Al substituting for Sn in romarchite (SnO) was studied in DFT-HSE06, where its minimum Al–O interatomic distance in charge state +1 equals 1.82 angstrom and its off-center displacement of Al (charge state +1) equals 0.94 angstrom.
Within DFT-r2SCAN, the Al interstitial in Si₂ON₂ (Cmc2₁, No. 36) (remark: the guest may have taken a host atom's site) is found to have a minimum Al–O interatomic distance in charge state 0 of 1.72 angstrom and a minimum Al–O interatomic distance in charge state -1 of 1.73 angstrom.